According to r2SCAN with HSE06 band edges, F replacing S (FS) in wurtzite-stannite copper zinc silicon sulfide (2a site at x = 0, y = 0.36, z = 0.87, growth conditions giving the lowest defect formation energy) has a formation energy ΔEf with the Fermi level at the center of the bandgap of 1.87 eV.
At the r2SCAN meta-GGA level, a vacancy–C defect pair (VAl–CN) in aluminum nitride (remark: C_N–v_Al(0) can rearrange into a lower defect; C_N–v_Al can rearrange into a lower defect) shows a metastable E(+/0) - E_VBM of 1.52 eV and a metastable E(0/−) - E_VBM of 1.66 eV.
According to HSE06 hybrid DFT, N replacing O (NO) in pabstite (BaSnSi₃O₉) (Wyckoff position 6k (0.42, 0.28, 0.25)) (remark: further charges may be stable) has an E(0/−) - E_VBM of 2.60 eV and an E_CBM - E(0/−) of 3.19 eV.
At the r2SCAN meta-GGA level, a random alloy of PdSi0.75Sn0.25 in Pnma shows a volume of 16.0 A^3/atom.
At the r2SCAN+U+rVV10 level, the monoclinic V₂O₃(OH)₂ (001) surface in C2/m (H termination above O) shows a calculated E_gap at the surface of 0.81 eV.
According to r2SCAN meta-GGA, the rhombohedral Sr₂Pt₃O₈ (20-25) surface in R-3m (Sr termination above 4 O) has a surface energy σ of 1.28 J m⁻².
According to r2SCAN+rVV10 with HSE06 band edges, a native Te interstitial (Teᵢ) in tetragonal MgZnTe₂ in I-42d (remark: further charges may be stable) has a number of singly occupied orbitals in the +2 charge state of 0.00, a number of singly occupied orbitals in the 0 charge state of 0.00, a number of singly occupied orbitals in the -1 charge state of 1 and a number of singly occupied orbitals in the -2 charge state of 0.00.
According to DD-RSH-CAM, F replacing Se (FSe) in monoclinic aluminum selenide in Cc (4a site at (0.14, 0.42, 0.36)) has an E(+/−) - E_VBM of 2.45 eV and an E_CBM - E(+/−) of 1.02 eV.
According to HSE06 hybrid DFT, the double perovskite strontium yttrium tantalate (001) surface (O termination above 2 Sr, from the bulk band edges) has a VBM depth below vacuum of 5.24 eV.
At the r2SCAN meta-GGA level, the orthorhombic Zn₂InTaN₄ (010) surface in Pmn2₁ (Zn₂N₂ termination above InTaN) shows a surface energy σ of 0.94 J m⁻².
According to r2SCAN+rVV10 with HSE06 band edges, P replacing As (PAs) in orthorhombic silicon diarsenide (4g site at (0.17, 0.29, 0), under growth conditions most favorable to the defect) has a formation energy ΔEf with the Fermi level at the center of the bandgap of -0.05 eV.
At the HSE06 hybrid DFT level, the triclinic Nd(NH₂SO₃)₃·2H₂O (01-1) surface in P-1 (O (out of HO) termination above H, H (out of HO) and HSO, from the bulk band edges) (remark: 4f levels left out) shows a VBM depth below vacuum of 8.97 eV.